Within LAK on r2SCAN geometries, an O atom (neighbours Ga at 1.91 Å (which has 4 O), Ga at 1.92 Å (4 O), In at 2.26 Å (5 O); 1.64 Å from the defect) at an O vacancy (charge +2; the missing O was bonded to 3 Ga; nearest metals Ga at 1.9 Å, Ga at 2.1 Å, Ga at 2.4 Å, Ga at 3.1 Å and In at 3.3 Å) in a-In-Ga-O (cation ratio In:Ga = 1:2) (remark: such values missed their lab check; a learned potential made the glass; the sign means little, as η is near 1) is found to have a ¹⁷O quadrupole coupling constant (C_Q) of 4.35 MHz and an asymmetry parameter of the nuclear quadrupole interaction of 0.99. the reaction SiN(C(CH3)(NCH3))(CH3)* → Me-amd* + Si* on Ni/Si-terminated NiSi(010) (axes b < a < c) (Me-amd: N,N'-dimethylacetamidinate) was studied in harmonic transition-state theory on optB88-vdW//rev-vdW-DF2 (remark: the same calculation in rev-vdW-DF2 missed its lab check on barriers), where its log10 of the forward rate constant in s⁻¹ at 200 °C equals 7.7, its log10 of the forward rate constant in s⁻¹ at 300 °C equals 8.5, its log10 of the forward rate constant in s⁻¹ at 400 °C equals 9.1 and its base-10 logarithm of the per-site reverse rate constant in s⁻¹ at 300 °C and unit coverages equals 4.6. Within r2SCAN+rVV10, SiMe2(NMe2)2 adsorbed on bare hexagonal La2O3(0001) (coverage 0.83 per nm², intact) (remark: not checked against measurements) is found to have an adsorption energy (negative if bound) of -1.15 eV. Within RPBE ΔSCF on r2SCAN+rVV10 geometries, a C atom (in C3NiO3; bonded to O and Ni) of the adsorbed product of the step Ni(CO)4 → Ni(CO)3* + CO* on clean Pt(111) (coverage 0.94 per nm²) (remark: its lab check passed, but had no case like this; the program warned about the relaxation's electronic state; the product may have lower forms) is found to have a C 1s core-level binding energy relative to E_F (calibrated against one experimental peak) of 285.87 eV. N_O-H_i in bixbyite indium oxide (net spin 1 μB at charge +1 and 0 μB at charge 0, in a metastable form at charge +1) was studied in DFT-r2SCAN (remark: one charge is never the lowest (negative U)), where its ΔQ (+1/0) equals 1.95 amu^½ Å and its largest single-atom relaxation between charge states +1 and 0 equals 0.15 Å. Within binary-encounter-Bethe (BEB) theory on G0W0 levels//ωB97X-D3(BJ), gaseous IrF6 (name: iridium hexafluoride) (remark: not checked against measurements) is found to have a k_ion (Maxwellian electrons, k_BT = 2 eV) of 2.5e-17 m³/s, a k_ion (Maxwellian electrons, k_BT = 3 eV) of 4.5e-16 m³/s, a k_ion (Maxwellian electrons, k_BT = 5 eV) of 5.5e-15 m³/s and a k_ion (Maxwellian electrons, k_BT = 10 eV) of 4.6e-14 m³/s. Within r2SCAN ΔSCF on r2SCAN+rVV10 geometries, a C atom (in C4H10AlO; bonded to 3 H and Al) of the adsorbed product of the step O-H* + AlMe2(OiPr) → O-AlMe(OiPr)* + CH4 on α-cristobalite SiO2(101) with 4.9 Q³ silanols/nm² (coverage 0.61 per nm²) (remark: not checked against measurements; the product may have lower forms) is found to have an initial-state part of the C 1s shift (relative to C bonded to 3 H and Al in gaseous AlMe2(OiPr)) of -0.02 eV. Within DFT-r2SCAN, Sn segregated at the Σ9 (221)[1-10] symmetric tilt grain boundary in fcc Rh (one solute atom per 0.87 nm²) (remark: not checked against measurements; the host has moments that may be an artifact) is found to have an energy change on moving the solute from a substitutional site in bulk Rh to the free-surface site where cleavage leaves it of -1.20 eV.